formula & case & theory & remark & centroid of the minority-spin Mn d resonance in the conduction band, measured from the valence band maximum [eV] & lower band edge of the minority-spin Mn d states inside the conduction band, above E$_V$ [eV] & top of the minority-spin Mn d-derived conduction-band states, measured from the valence band maximum [eV] & occupation of the minority-spin Mn d state in the CB [%] & share on Mn of the minority-spin Mn d level in the conduction band [%] \\
\hline
Si (Fd-3m) with Mn on 3.12% of the Si sites (1.5×10²¹ cm⁻³) & periodic array of neutral dopants, at the undoped r2SCAN lattice, no spin-orbit coupling & TASK on r²SCAN geometries & not checked against measurements; its carriers are neither clearly free nor bound; the valence band edge is ill-defined & 2.18 & 1.05 & 3.90 & 0.0 & 52 \\